{"compound": "PtSeTe", "space_group": "P2_1/m, monoclinic", "method": "r2SCAN-L", "remark": "doubtful: it includes the strain energy of another functional's geometry", "formation energy per atom [eV/atom]": -0.4}
{"compound": "Ti4Ni7Ge6", "space_group": "Im-3m, cubic", "system": "point defect Mn_Ni (6-fold site), 1 of 14 replaced", "method": "HSE06 hybrid DFT", "remark": "doubtful: it includes the strain energy of another functional's geometry", "ΔE_sub [eV]": 1.9}
{"compound": "Mg2HgTe3", "space_group": "Cc, monoclinic", "system": "point defect Ag_Mg (site 1 of 2), 8.33% Ag doping", "method": "r2SCAN meta-GGA", "length of lattice vector a [angstrom]": 7.928, "unit cell dimension b [angstrom]": 13.77, "c-axis length [angstrom]": 7.963, "mean dopant–neighbour distance over the 4 closest atoms [angstrom]": 2.778, "change in average atomic volume [%]": -0.352}
{"compound": "Sn4GeTe5", "space_group": "I4", "method": "HSE06 hybrid DFT", "formation energy per atom [eV/atom]": -0.2}
{"compound": "RhCo", "system": "film, in (110) orientation,, ~9 Å thick ({100} of the parent cubic lattice), outermost Co replaced by Al", "method": "DFT (PBEsol)", "⟨dNN⟩ [angstrom]": 2.548, "geometric thickness (center to center of the outermost atoms) [angstrom]": 7.525, "distance from a substituent to the closest unsubstituted atom of the slab [angstrom]": 2.555}
{"compound": "ordered Ni3In0.5Al0.25Ga0.25", "space_group": "I4/mmm, tetragonal", "method": "SevenNet-l3i5 (machine-learned potential)", "incompressibility [GPa]": 170}
{"compound": "brownmillerite Ca2Al2O5", "system": "point defect As_O (site 1 of 3), 5% As doping", "method": "DD-RSH-CAM", "remark": "doubtful", "theoretical widest DOS gap near the Fermi level EF [eV]": 3.083}
{"compound": "Sn2Zr3Se8", "space_group": "C2/m, monoclinic", "system": "(110)-oriented surface, d_slab = 6.7 Å", "method": "HISS", "ionization potential (IP) [eV]": 5.8}
{"compound": "Nb8Co", "space_group": "I4/mmm", "system": "(100) surface, 9.6 Å film", "method": "r2SCAN meta-GGA", "magnetization M [μB/atom]": 0.3}
{"compound": "Sc5AlN6", "space_group": "Cmmm", "system": "neutral Sc vacancy (site 2 of 3), 24-atom cell, from the pure elements", "method": "MS1", "remark": "doubtful: it includes the strain energy of another functional's geometry", "energy of formation [eV]": 9.4}
{"compound": "Ti5NiGa4", "space_group": "P4/mmm, tetragonal", "system": "(110)-oriented surface, d_slab = 5.9 Å", "method": "HSE06 hybrid DFT", "theoretical energy band gap [eV]": 0.0}
{"compound": "CdCoOS", "space_group": "P4/nmm", "method": "CHGNet 0.3.0 (machine-learned potential)", "G_Hill [GPa]": 13.91, "E_Hill [GPa]": 37.69, "C11 [GPa]": 78.51, "C12 [GPa]": 63.50, "C13 [GPa]": 21.80, "C33 [GPa]": 50.11}